Zn4Au8Fe3Mn (#221) by MS2 => net magnetization 0.82 Bohr magnetons per atom
HgTi, (101) slab, about 14 Å thick by WC => net magnetization 0.45 Bohr magnetons per atom
VO2 (I4/m), (100) surface, 15.0 Å film by r2SCAN meta-GGA => net magnetization 0.33 Bohr magnetons per atom
CuCo8 (001) surface (#139), 7.0 Å film by BEEF-vdW => net magnetization 1.53 Bohr magnetons per atom